Computed values

Formula & Space group & Functional & Result \\
\hline
orthorhombic Ca$_2$Co$_2$Rh$_3$B$_4$ & Fmmm & DFT-r2SCAN & field gradient Vzz (Ca) -2.72 ×10²¹ V/m²; field gradient's asymmetry (Ca) 0.90; quadrupole coupling size (Ca) 2.68 MHz; highest NQR line (Ca) 0.525 MHz; field gradient Vzz (Co) 2.06 ×10²¹ V/m²; field gradient's asymmetry (Co) 0.61 \\
monoclinic Rb$_4$Sr$_2$TiAs$_4$ & Cc & r2SCAN+rVV10 & field gradient Vzz (Ti) -1.19 ×10²¹ V/m²; field gradient's asymmetry (Ti) 0.34; quadrupole coupling size (Ti) 7.10 MHz; highest NQR line (Ti) 1.50 MHz \\
orthorhombic Ba$_4$(CN$_2$)N$_2$ & Pnma & DFT-r2SCAN & field gradient Vzz (C) -3.74 ×10²¹ V/m²; field gradient's asymmetry (C) 0.01 \\
CaIrIn5 & P4/mmm & DFT-r2SCAN & field gradient Vzz (Ca) 0.35 ×10²¹ V/m²; field gradient's asymmetry (Ca) 0.00; quadrupole coupling size (Ca) 0.342 MHz; highest NQR line (Ca) 0.073 MHz \\
hexagonal MnMoSe$_4$ & P$\bar{6}$m2 & r2SCAN+rVV10 & field gradient Vzz (Mn) 2.01 ×10²¹ V/m²; field gradient's asymmetry (Mn) 0.38; quadrupole coupling size (Mn) 16.1 MHz; highest NQR line (Mn) 4.69 MHz; field gradient Vzz (Mo) -7.81 ×10²¹ V/m²; field gradient's asymmetry (Mo) 0.05 \\
Zr5Ru4Pd & P4/mmm & DFT-r2SCAN & field gradient Vzz (Pd) -2.56 ×10²¹ V/m²; field gradient's asymmetry (Pd) 0.00; quadrupole coupling size (Pd) 40.9 MHz; highest NQR line (Pd) 12.3 MHz \\
tetragonal Sr$_2$Pd$_3$Sn$_4$Ge & P$\bar{4}$m2 & DFT-r2SCAN & field gradient Vzz (Sr) -2.45 ×10²¹ V/m²; field gradient's asymmetry (Sr) 0.92; quadrupole coupling size (Sr) 18.1 MHz; highest NQR line (Sr) 2.79 MHz; field gradient Vzz (Ge) -9.99 ×10²¹ V/m²; field gradient's asymmetry (Ge) 0.00 \\
tetragonal Sr$_2$AgIn$_3$Al$_4$ & P$\bar{4}$m2 & DFT-r2SCAN & field gradient Vzz (Sr) -1.68 ×10²¹ V/m²; field gradient's asymmetry (Sr) 0.97; quadrupole coupling size (Sr) 12.4 MHz; highest NQR line (Sr) 1.89 MHz; field gradient Vzz (Ag) -5.46 ×10²¹ V/m²; field gradient's asymmetry (Ag) 0.00 \\
Ce4ThO9 & I-4 & r2SCAN+U & field gradient Vzz (Th) -7.57 ×10²¹ V/m²; field gradient's asymmetry (Th) 0.00; quadrupole coupling size (Th) 569 MHz; highest NQR line (Th) 171 MHz \\
CoInTeO6 & P312 & r2SCAN+U & field gradient Vzz (Co) -0.77 ×10²¹ V/m²; field gradient's asymmetry (Co) 0.00; quadrupole coupling size (Co) 7.81 MHz; highest NQR line (Co) 1.67 MHz; field gradient Vzz (In) -2.73 ×10²¹ V/m²; field gradient's asymmetry (In) 0.00 \\
Sr2BiSnS5 & Cmc21 & r2SCAN+rVV10 & field gradient Vzz (Bi) 21.6 ×10²¹ V/m²; field gradient's asymmetry (Bi) 0.89; quadrupole coupling size (Bi) 220 MHz; highest NQR line (Bi) 34.3 MHz; field gradient Vzz (Sn) -13.8 ×10²¹ V/m²; field gradient's asymmetry (Sn) 0.97 \\
LiSb3O8 & P21/c & DFT-r2SCAN & field gradient Vzz (Li) -0.063 ×10²¹ V/m²; field gradient's asymmetry (Li) 0.63; quadrupole coupling size (Li) 0.061 MHz; highest NQR line (Li) 0.033 MHz \\
monoclinic Co$_5$Ni & Cm & DFT-r2SCAN & field gradient Vzz (Ni) 1.18 ×10²¹ V/m²; field gradient's asymmetry (Ni) 0.49; quadrupole coupling size (Ni) 4.63 MHz; highest NQR line (Ni) 2.41 MHz \\
rhombohedral Sc$_4$IrAu$_2$Zn & R$\bar{3}$m & DFT-r2SCAN & field gradient Vzz (Zn) -1.75 ×10²¹ V/m²; field gradient's asymmetry (Zn) 0.00; quadrupole coupling size (Zn) 5.16 MHz; highest NQR line (Zn) 1.55 MHz \\
monoclinic SnWO$_4$ & P2$_1$/c & DFT-r2SCAN & field gradient Vzz (Sn) -16.4 ×10²¹ V/m²; field gradient's asymmetry (Sn) 0.12; field gradient Vzz (W) -16.9 ×10²¹ V/m²; field gradient's asymmetry (W) 0.35 \\
(NH4)2PtCl6 & Fm-3m & r2SCAN+rVV10 & field gradient Vzz (N) 0.00 ×10²¹ V/m²; field gradient Vzz (H) 3.13 ×10²¹ V/m²; field gradient's asymmetry (H) 0.00; quadrupole coupling size (H) 0.217 MHz; highest NQR line (H) 0.162 MHz; field gradient Vzz (Pt) 0.00 ×10²¹ V/m² \\